Calculated properties

Crystal, Space group, Method, Result
Cu₂TiN₂, P-3m1, PET-MAD-S 1.6 (machine-learned potential), volume 10.1 Å³/atom
Ba₄Se₃, R-3m, rev-vdW-DF2, elastic Debye temperature 158.7 K